Simulation summary

At the r²SCAN with HSE06 band edges level, ruthenium substituting for carbon in Si2CN4 [Aea2] (remark: such peaks were too low in GaN) shows a PL peak position for radiative electron capture by the 0 charge state of 1.45 eV.